Simulation summary

At the r²SCAN level, tetragonal Hf5Ru6Ga2 intermetallic (#139) shows a net magnetization of 0.00 μB per atom.
According to r2SCAN+U, monoclinic iron aluminum vanadium oxide (FeAlV2O8) (#12) has a maximum local moment m_max of 4.01 μ_B, a μ0M of 0.00 T and a lowest energy among non-FM spin configurations, referenced to FM of -6 meV per magnetic atom.
At the r2SCANh level, triclinic Ga15PdBi7PbO36 (#1) shows a formation energy of -1.76 eV/atom.
At the r²SCAN level, Cu15Sb4BTe20 (I-4) shows an average volume per atom of 27.0 Å³ per atom.